Simulation summary

amorphous InGaZnO4 of low density (5.53 g/cm³), Ga atom (bonded to 4 O at 1.84 to 1.92 Å), defect-free, quenched sample 7 | r2SCAN with semicore states (remark: such values missed their lab check; a learned potential made the glass; the sign means little, as η is near 1) | quadrupole coupling C_Q of ⁷¹Ga 13.0 MHz